First-principles data

## IrMnSrP$_2$ in I-4m2, No. 119
LDA results
density of states within about 0.2 eV of the Fermi energy: 0.523 states/eV per atom

## Bi$_3$SbS$_3$Te$_3$ in Pm, No. 6, -0.8% [010] uniaxial strain
r2SCAN+D3(BJ) results
computed minimum direct energy gap: 0.676 eV

## AgTiZr$_4$ in P4/mmm, No. 123
HSEsol results
density of states within about 0.2 eV of the Fermi energy: 0.883 states/eV per atom

## Au3Ag in Pmm2, at 3 GPa
HSE06 results
density of states within about 0.2 eV of the Fermi energy: 0.263 states/eV per atom
mean carrier speed at the Fermi energy: 13.32 10⁵ m/s

## D022 vanadium trialuminide in I4/mmm, No. 139, [100], [001] shear strain component = +4.5%
PET-OMat-S (machine-learned potential) results
lowest optical phonon frequency at Γ (imaginary shown as negative): 217.9 cm⁻¹

## In$_2$KCsO$_2$ in Cm, No. 8
HSE06 results
computed minimum direct energy gap: 1.947 eV

## Y$_4$GePTe$_2$ in P2/m, No. 10
optPBE-vdW results
volume: 27.0 A^3/atom

## OsNaCsO$_4$ in I-4, No. 82
r2SCAN+D3(BJ) results
lowest optical phonon frequency at Γ (imaginary shown as negative): 73.62 cm⁻¹
average ε$_∞$: 2.487
long-wavelength refractive index n$_∞$ averaged over polarisation directions: 1.577